Q: What does TM give for W substituting for Ta in TaIrSi (Pnma) (1 in 8)?
A: The density of states within about 0.4 eV of the Fermi level is 0.355 states/eV per atom.

Q: What does hybrid DFT (HSE06) give for the (101) face of tetragonal Ru₂CoAl₃ (P4/mmm, #123) (13.9 Å thick film)?
A: The computed band gap is 0.00 eV.

Q: What does DFT (r2SCAN) give for the (112̄0) face of hexagonal TaNb₂VN₄ (P6̄m2, #187) (7.2 Å thick film) (remark: doubtful)?
A: The work function is 4.12 eV.

Task: estimate the DFT (LDA) result for a neutral In vacancy (next to 1 Ga and 3 S) in InGaSSe (R3m) (32-atom cell, from the pure elements) (remark: doubtful: it includes the strain energy of another functional's geometry).
Answer: defect formation energy 3.50 eV

Task: estimate the DFT-PBEsol result for SrCu3Si2 (P63/mmc).
Answer: energy of formation -0.27 eV per atom

Q: What does DFT (r2SCAN) give for the (110) face of tetragonal Sc₃RhGa₂ (P4/mmm, #123) (4.6 Å thick film)?
A: The mean distance to the nearest neighbour is 2.751 Å, the distance between the film's outermost nuclei is 2.653 Å and the shortest distance between two atoms is 2.620 Å.

Q: What does vdW-DF-cx give for the (101) face of tetragonal Sc₅IrPt₄ (P4/mmm, #123) (12.8 Å thick film) (remark: doubtful)?
A: The density of states within about 0.2 eV of the Fermi level is 0.517 states/eV per atom.

Q: What does PET-MAD-S 1.6 (machine-learned potential) give for hexagonal Ba₃Mg₃In₂Ga (P6̄2m, #189)?
A: The volume is 32.6 Å³ per atom.

Task: estimate the DFT-PBEsol result for Na3Ba3AsSb2 (P-62m).
Answer: mean electron mass 0.21 electron masses

Q: What does DFT (r2SCAN) give for the (101) surface of YCoSb2 (P4/nmm) (7.8 Å film)?
A: The computed band gap is 0.00 eV.

Task: estimate the DD-RSH-CAM result for rhombohedral BaSrSe₂O₈ (R3̄, #148).
Answer: computed widest gap near the Fermi level 8.840 eV and computed gap between filled and empty levels 8.840 eV

Q: What does HSE12s give for neutral V_Al (next to 6 Al and 6 Ga) in monoclinic Ga₅Al₇ (C2/m, #12) (periodic cell with 36 atoms)?
A: The density of states within about 0.4 eV of the Fermi level is 0.335 states/eV per atom.

Task: estimate the DFT (r2SCAN) result for the (110) face of tetragonal Ti₂Ga₃ (P4/m, #83) (13.2 Å thick film).
Answer: mean distance to the nearest neighbour 2.653 Å, distance between the film's outermost nuclei 12.24 Å and shortest distance between two atoms 2.610 Å

Task: estimate the HSE12s result for the (100) face of monoclinic Ta₃NbV (C2/m, #12) (6.6 Å thick film).
Answer: computed band gap 0.00 eV

Q: What does MACE-MPA-0 (machine-learned potential) give for the (001) face of monoclinic Na₂Li₂IrO₄ (C2/m, #12) (6.0 Å thick film)?
A: The surface energy is 0.36 J/m².

Task: estimate the hybrid DFT (HSE06) result for the (010) face of monoclinic CuGaSTe (Cc, #9) (12.0 Å thick film).
Answer: computed smallest direct gap 2.254 eV